[DFT (LDA)] Nb3Sc6C8 in P-31m: magnetic moment = 0.00 μ_B/atom
[DFT-r2SCAN] Sc7Ti22TaW3N33 in P1: G = 184 GPa, elastic modulus (E) = 450 GPa
[DD-RSH-CAM with spin-orbit coupling] ZnBe3Te4 in P3m1: theoretical lowest direct band-to-band transition energy minus band gap in DD-RSH-CAM = 0.43 eV
[DFT-HSE06] TiO2 in P6222: formation energy from the elements = -3.14 eV atom⁻¹; vs lab value: TiO2 (phase not stated): formation enthalpy -912 kJ/mol (298 K)
[DFT-r2SCAN] MoWMg2N4 in P-6m2, H in an interstitial position (H_i): ΔV_rel(H_i) = 4.2 Å3, net spin moment change of the simulation cell after inserting one hydrogen atom = 0.00 Bohr magnetons
[r2SCANh] Pa2PbO6 in P-31m: formation energy from the elements = -3.22 eV atom⁻¹
[r2SCAN+rVV10] Na2LiSb in P63/mmc, (0001) surface: surface energy = 0.33 J m-2
[DFT-r2SCAN] Ba2LiKB12Se2 in C2221: V/N = 14.1 A^3/atom
[DFT-r2SCAN] Co8NbHf2Sc in R3m, neutral Sc-site vacancy (V_Sc): total magnetic moment change ΔM upon vacancy formation = -0.70 Bohr magnetons
[r2SCAN+U] Mo3Zn2O8 in P63mc: G = 75 GPa, elastic modulus (E) = 200 GPa
[r2SCAN+U+rVV10] (0 0 1)-oriented Sr2CuO4 surface in P-1: ionisation energy = 5.04 eV
[DFT-r2SCAN] CdGa32Al3N36 in P3m1: D_calc = 5.92 g cm⁻³, decomposition energy ΔEd (compound minus competing phases) = 40 meV per atom, atomisation energy per atom = 4.50 eV atom⁻¹, total density of states (TDOS) at EF = 0.08 per eV per atom
[r2SCAN+rVV10] Sc15Rb4S21 in Cm: D_calc = 3.17 g cm⁻³, atomisation energy per atom = 5.39 eV atom⁻¹, total density of states (TDOS) at EF = 0.279 per eV per atom
[DFT-r2SCAN] Na2B5C2N3 in C2, neutral N-site vacancy (V_N): total magnetic moment change ΔM upon vacancy formation = 1 Bohr magnetons
[r2SCAN+U] Mo3Fe2O12 in R-3: formation energy from the elements = -1.85 eV atom⁻¹; vs lab value: Mo3Fe2O12 (P21/c): formation enthalpy -2937 kJ/mol, or -1.791 eV/atom
[DFT-r2SCAN] Cu3Cs3P2 in R-3m: formation energy from the elements = -0.39 eV atom⁻¹